{"compound": "gaseous BMe(OtBu)", "system": "name: (tert-butoxo)(methyl)boron", "method": "binary-encounter-Bethe (BEB) theory on Hartree-Fock orbitals with an ωB97M-V threshold", "remark": "not checked against measurements", "total electron-impact ionization cross section at 50 eV [Å²]": 15.3, "total electron-impact ionization cross section at 70 eV [Å²]": 16.5, "total electron-impact ionization cross section at 100 eV [Å²]": 16.2, "total electron-impact ionization cross section at 200 eV [Å²]": 13.0, "total electron-impact ionization cross section at 500 eV [Å²]": 7.65, "total electron-impact ionization cross section at 1000 eV [Å²]": 4.65}
{"compound": "monoclinic hafnia", "space_group": "#14", "system": "Ti_Hf center, lowest-energy configuration for each charge state", "method": "HSEsol", "remark": "not checked against measurements", "Ω_rel for q = -1 with EF at the valence-band maximum [Å^3]": -0.1, "ΔV_rel (q = -1, EF = EC) [Å^3]": -1.9}
{"compound": "clean Si(001)-2×1 (4-dimer supercell)", "system": "reaction AsH3(g) → AsH2* + H* (dissociative adsorption) at the two atoms of one dimer (bare Si and bare Si), 1.18 nm² supercell", "method": "RPBE//r2SCAN+rVV10", "remark": "not checked against measurements", "adsorption energy prior to reaction, negative for binding [eV]": -0.42, "reaction energy with the separated reactants as the zero of energy, to the product [eV]": -1.88}
{"compound": "low-density amorphous InGaZnO₄ (5.24 g/cm³)", "system": "In atom (neighbours O at 2.02, 2.16, 2.20 and 2.38 Å; nearest metal In at 3.11 Å; 2.03 Å from the defect) with the most spin in its sphere at an O vacancy (charge +1; the missing O was bonded to 3 In and 1 Zn; nearest metals In at 1.6 Å, In at 2.0 Å, In at 2.8 Å, Zn at 2.8 Å and Zn at 3.3 Å)", "method": "LAK on r2SCAN geometries", "remark": "a learned potential made the glass; this form is never the stable one in HSE06", "local s spin magnetization inside the PAW sphere [electrons]": 0.065, "atomic p spin population (PAW sphere) [electrons]": 0.065, "d contribution to the atomic spin moment inside the PAW sphere [electrons]": 0.006}
{"compound": "cubic molybdenum", "space_group": "#229", "system": "γ-line for a rigid shift of 1/2[11̄1] on the (110) plane, 2% biaxial compressive strain in the plane", "method": "PBEsol on r2SCAN geometries", "remark": "not checked against measurements", "γus (normal relaxation only) [mJ/m²]": 1412}
{"compound": "amorphous multicomponent oxide with In, Ga and Zn cations in a mole ratio of 2:1:1", "system": "O atom (bonded to 1 In, 1 Ga and 2 Zn; 3.95 Å from the defect) at interstitial H (charge +1; as a hydroxyl; nearest metals Zn at 2.6 Å, In at 2.6 Å, In at 2.6 Å, Zn at 3.0 Å and Ga at 3.0 Å)", "method": "LAK on r2SCAN geometries", "remark": "such values missed their lab check; a learned potential made the glass", "¹⁷O quadrupole coupling C_Q (eQV_zz/h) [MHz]": -1.76}
{"compound": "ytterbium-doped wurtzite AlN (16.7% of cation sites)", "system": "zero stress, one Al₄₀Yb₈N₄₈ SQS supercell, coherent switching path through the planar layered-hexagonal structure", "method": "r2SCAN+rVV10", "remark": "this method missed its lab check; real films switch at far lower fields", "intrinsic coercive field from the maximum slope of the switching path, forward [MV/cm]": 25.9, "Ec (intrinsic, max. path slope, backward) [MV/cm]": 25.6}
{"compound": "Ga-Zn-O in the amorphous phase (Ga:Zn at. ratio 2:1)", "system": "Ga atom (neighbours O at 1.79, 1.85, 1.88 and 1.90 Å; nearest metal Zn at 3.05 Å; 7.38 Å from the defect) at an O vacancy holding one H (charge 0; as H on metal; the missing O was bonded to 2 Ga and 2 Zn; nearest metals Zn at 1.7 Å, Ga at 2.1 Å, Zn at 2.4 Å, Ga at 2.5 Å and Ga at 3.5 Å)", "method": "LAK on r2SCAN geometries", "remark": "not checked against measurements; a learned potential made the glass; the isotropic part lacks core polarization; this form is never the stable one in HSE06", "isotropic hyperfine coupling a_iso of gallium-69 [MHz]": 96.0, "principal hyperfine parameter Aii(⁶⁹Ga), smallest by absolute value [MHz]": 91.0, "intermediate-magnitude ⁶⁹Ga A-tensor principal component [MHz]": 93.0, "principal ⁶⁹Ga hyperfine coupling constant of largest magnitude [MHz]": 103}
{"compound": "transition state of the gas-phase reaction MoO2Br2 + Si(OH)(NH2)3 → MoO2(OSi(NH2)3)Br + HBr", "system": "singlet path; second reactant: a molecular model of a silanol on nitride; surface modeled: silicon nitride", "method": "ωB97X-D3(BJ)", "remark": "another of the model's groups binds in the highest saddle, which may lie too low", "breaking Mo–Br bond length [Å]": 3.41, "Mayer bond order for the Mo-Br bond being cleaved": 0.20, "breaking H–O bond length [Å]": 1.34, "Mayer bond order for the H-O bond being cleaved": 0.25, "interatomic distance R(Mo-O) of the incipient bond [Å]": 2.10, "MBO of the forming Mo–O bond": 0.53}
{"compound": "a-Al₂O₃ slab with 7.2 surface OH per nm²", "system": "B2H6 adsorbed, 10 Pa gas pressure, 1.11 nm² cell", "method": "transition-state theory on r2SCAN+rVV10", "remark": "not checked against measurements; includes a surface proton's move; one patch of a glass that a learned potential made; the slab has a lower form", "log10(equilibrium coverage) of the molecularly adsorbed species at 250 °C, as a fraction of sites and with reactions neglected": -6.5}
{"compound": "B20 ruthenium monosilicide", "system": "Te_Si center", "method": "DD-RSH-CAM", "remark": "a further charge may be stable; a charge may not be stable; this method missed its lab check", "max. stable charge state q [e]": 2}
{"compound": "lanthanum-doped wurtzite GaN (16.7% of cation sites)", "system": "(0001) monodomain film, in-plane biaxial strain +1%, a single quasi-random Ga₄₀La₈N₄₈ configuration", "method": "LDA", "remark": "the same calculation in r2SCAN+rVV10 missed its lab check", "substrate-clamped piezoelectric constant d33,f in the out-of-plane direction [pm/V]": 4.20}
{"compound": "the third transition state in the aqueous cleavage of the Si-Si bond of Si(SiH3)2(OH)-SiH3 (a cluster model of silicon) by HO2⁻ (keeping its O-O bond)", "system": "3 further explicit waters, etchant at 1 mol/L, associative path; at this point: H transfer", "method": "ωB97M-V/SMD//B3LYP-D4", "q_IAO(central Si) [e]": 1.01, "IAO atomic charge on the departing Si atom [e]": -0.06}
{"compound": "clean cobalt (0001) versus OH-terminated amorphous SiO₂ (4.1 OH/nm²)", "system": "initial uptake of trimethylaluminium with no inhibitor, precursor partial pressure 10 Pa", "method": "transition-state theory on optB88-vdW//r2SCAN+rVV10 (no better than guessing on published processes)", "remark": "r2SCAN+rVV10 missed its lab check on sticking probabilities; first steps on ideal surfaces, not a film's selectivity; one patch of a glass that a learned potential made; the slab has a lower form; this approach missed its lab check on selectivity; uptake on Co(0001) may be too high", "orders of magnitude by which uptake on Co(0001) is faster than on SiO₂ at 150 °C": -0.1}
{"compound": "unsupported w-AlN(0001) film (P6_3mc, 3 cation layers)", "system": "2×2 in-plane cell, positive termination decorated with F⁻ and negative termination with H⁺, 3 of each per 33 Å²", "method": "HSE06 on r2SCAN+rVV10 geometries", "remark": "not checked against measurements; sensitive to the arrangement of H", "vacuum level of the positively polarized surface relative to the negatively polarized surface [eV]": 4.82}
{"compound": "atomic H adsorbed on Ru(0001) precovered with 1.3 chd per nm²", "system": "1.59 nm² cell, chd: 1,3-cyclohexadiene", "method": "rev-vdW-DF2", "remark": "the search may have missed a lower arrangement of the layer", "shortest H-Ru distance (adsorbate H, surface Ru) [Å]": 1.90}
{"compound": "cubic gallium(III) arsenide", "system": "(O_As–O_As) defect complex, defect charge of +2", "method": "r2SCAN", "QTAIM charge of a single Ga atom 1.2 Å away from the defect centre [e]": 1.16, "4-atom average of the Ga net atomic charge (Bader) at 2.8 Å from the defect center [e]": 0.90, "2-atom average of the As net atomic charge (Bader) at 3.2 Å from the defect center [e]": -0.66, "2-atom average of the As net atomic charge (Bader) at 3.5 Å from the defect center [e]": -0.66, "3-atom average of the As net atomic charge (Bader) at 4.4 Å from the defect center [e]": -0.66, "2-atom average of the Ga net atomic charge (Bader) at 4.9 Å from the defect center [e]": 0.65}
{"compound": "Si dangling bond back-bonded to two Si and one O near the Al₂O₃/Si(001) interface", "system": "0.6 Å into the Si from interface 1, the upper (001) face of Si against Al2O3, total charge 0, reaction: Si• + H2O → Si-OH + H", "method": "HISS", "remark": "one path at one site in one model; the released atom ends up bonded, not free; an end point may not be fully relaxed; more than one step, with one saddle converged; not checked against measurements", "TS energy referenced to the separated reactants, neutral dangling bond and gas-phase H₂O [eV]": 0.39}
{"compound": "reaction SiBr2Cl* → SiBr2* + Cl* on Si-terminated ZrSi2(021) (axes c < a < b)", "method": "optB88-vdW//rev-vdW-DF2", "remark": "not checked against measurements", "reaction energy E_rxn, non-interacting separate adsorbates [eV]": -0.63}
{"compound": "perovskite-type SrTiO₃", "system": "(111) film at +0.5% biaxial strain, space group Cc, pseudocubic axes a ≤ b ≤ c", "method": "PBEsol on r2SCAN+rVV10 geometries", "remark": "this method missed its lab check; its symmetry isn't settled", "ion-clamped dielectric constant in the a direction": 6.16, "b-axis optical permittivity": 6.18, "ε∞ along c": 6.18}
{"compound": "NO adlayer on the Pt(111) surface", "system": "supercell area of 1.29 nm²", "method": "optB88-vdW//rev-vdW-DF2", "average E_ads at 0.8 adsorbates/nm², negative for exothermic adsorption [eV]": -1.98, "average E_ads at 2.3 adsorbates/nm², negative for exothermic adsorption [eV]": -1.93, "average E_ads at 4.7 adsorbates/nm², negative for exothermic adsorption [eV]": -1.79, "average E_ads at 7.0 adsorbates/nm², negative for exothermic adsorption [eV]": -1.66, "average E_ads at 9.3 adsorbates/nm², negative for exothermic adsorption [eV]": -1.59, "average E_ads at 11.7 adsorbates/nm², negative for exothermic adsorption [eV]": -1.44}
{"compound": "(0001) face of alpha-quartz SiO₂ bearing 9.7 geminal silanols per square nanometer", "system": "etch step (*O)2SiF2 + H2(g) → (*O)SiHF2 + *OH (H2 breaking the Si-O back bond), cell area 1.44 nm²", "method": "transition-state theory on r2SCAN+rVV10", "remark": "this method missed its lab check on barriers; a higher saddle may lie on the way; a lower path may exist", "log10 reaction rate (s⁻¹ per free site, from gas, 1 Torr, 25 °C)": -37.7, "log10 reaction rate (s⁻¹ per free site, from gas, 1 Torr, 250 °C)": -19.8, "log10 reaction rate (s⁻¹ per free site, from gas, 1 Torr, 600 °C)": -10.3}
{"compound": "shorted ferroelectric capacitor of (001)-oriented HfO₂ (space group Pca2_1) with SrO-terminated SrVO₃(001) electrodes", "system": "8 cation planes thick, cubic perovskite SrVO3 strained to fit the film, abrupt single-domain model, polarization counted from cubic fluorite", "method": "r2SCAN+rVV10", "remark": "not checked against measurements; the electrode is strained by up to 7.2%", "film-center-to-bulk ratio of out-of-plane polarization [%]": 114}
{"compound": "amorphous SiO₂ film with TiN(001) top and bottom electrodes and 1.7 × 10¹⁴ cm⁻² of extra oxygen", "system": "interstitial O (2.0 Å into the amorphous SiO2 from the electrode's outer plane; nearest its centre are O at 0.0 Å, Si at 1.7 Å and Ti at 1.8 Å) in a stack", "method": "PBEsol on r2SCAN geometries", "remark": "atoms' shifts narrowly missed their lab check; one small model of the interface", "defect-induced Ti 2p BE shift in the initial-state approximation (one atom, 3.5 Å from the defect center) [eV]": -0.26, "defect-induced O 1s BE shift in the initial-state approximation (one atom, 3.6 Å from the defect center) [eV]": -0.86, "defect-induced Ti 2p BE shift in the initial-state approximation (one atom, 3.8 Å from the defect center) [eV]": -0.05, "defect-induced Si 2p BE shift in the initial-state approximation (one atom, 4.0 Å from the defect center) [eV]": -0.43}